Simulation summary

* Ta-doped Σ11(332)[11̄0] symmetric tilt grain boundary in bcc Mo, substituted for Mo, areal solute concentration 1.07 atoms/nm²: r2SCAN shortest Ta-Mo distance 2.72 Å, Bader charge of the Ta solute 0.68 e, expansion normal to the boundary, relative to the clean one 0.00 Å